Simulation summary

[DFT-LDA] ordered Sn0.5Ge0.5Se2 (space group P-42c) (remark: doubtful: it includes the strain energy of another functional's geometry): E_f = -0.21 eV per atom
[GGA-PBEsol] CsGeBiI6 (space group P312): E_f = -0.85 eV per atom
[GGA-PBEsol] YLuSi2O7 (space group C2): E_f = -3.25 eV per atom
[PET-OMAD-S (machine-learned potential)] HfBi (space group P2_13): E_f = -0.26 eV per atom
[MS2] chalcopyrite AgAlS2 (space group I-42d) (remark: doubtful: it includes the strain energy of another functional's geometry): E_f = -0.81 eV per atom
[DFT-LDA] Nb2ZrGeO8 (space group I-42m) (remark: doubtful: it includes the strain energy of another functional's geometry): E_f = -2.87 eV per atom
[OFR2] ZrCo2Zn (space group Fm-3m): E_f = -0.28 eV per atom
[r²SCAN+D3(BJ)] methane (CH4) (space group I-43m): E_f = -0.28 eV per atom
[r²SCAN] RuFeNi4 (space group Pmmm) (remark: doubtful: it includes the strain energy of another functional's geometry): E_f = 0.03 eV per atom
[HSE] Fe5Tl (space group P4/mmm) (remark: doubtful: it includes the strain energy of another functional's geometry): E_f = 0.23 eV per atom
[DFT-LDA] TaCoNiGa (space group F-43m): E_f = -0.38 eV per atom
[r²SCAN] SrSnZr2O6 (space group R3) (remark: doubtful: two programs disagree under PBEsol): E_f = -3.11 eV per atom